Computed values

Mg2CdZnSe4 [P4/mmm]
functional: r2SCAN
a: 5.502 angstrom
c-axis lattice parameter: 5.510 angstrom
ρ: 5.399 g cm⁻³
avg. NN distance r$_{NN}$: 2.751 angstrom
smallest first-neighbour distance of selenium: 2.751 angstrom
longest Se bond length in the first coordination shell: 2.755 angstrom

Cd$_{2}$SSe [P3m1, No. 156], biaxial ε$_{∥}$ = -1.5%, (11-20) plane
functional: PBE
lowest optical-branch frequency at the BZ center (negative for an imaginary mode): 33.80 cm^-1

GeNi$_{4}$Si$_{3}$ [R3, No. 146], biaxial ε$_{∥}$ = -1%, (0001) plane
functional: MACE-MPA-0 (machine-learned potential)
strain-induced change in total energy: 1.740 meV/atom
average in-plane stress (σ$_{xx}$ + σ$_{yy}$)/2 (tensile > 0): -2.421 GPa

Hf$_{2}$Se$_{8}$SiZr [Cm, No. 8]
functional: PBE
average volume per atom: 27.5 Å3/atom

LaPt$_{5}$ [P6/mmm, No. 191], biaxial ε$_{∥}$ = +3%, (0001) plane
functional: PBEsol
DOS near E$_{F}$ (about ±0.2 eV): 0.686 states/eV per atom
strain-induced change in total energy: 32.49 meV/atom
average in-plane stress (σ$_{xx}$ + σ$_{yy}$)/2 (tensile > 0): 8.762 GPa

Hf$_{3}$N$_{8}$Si$_{3}$ [P-6, No. 174]
functional: PBEsol
conduction-band effective mass: 0.43 mₑ

O3-type NaO$_{2}$Ru, [0001] axis strained uniaxially by -3%
functional: PET-OMat-S+D3(BJ) (machine-learned potential)
lowest optical-branch frequency at the BZ center (negative for an imaginary mode): 194.8 cm^-1

MnNiSSe [Pmc2$_{1}$, No. 26], [100] axis strained uniaxially by +0.5%
functional: LDA
net magnetization: 0.76 μB per atom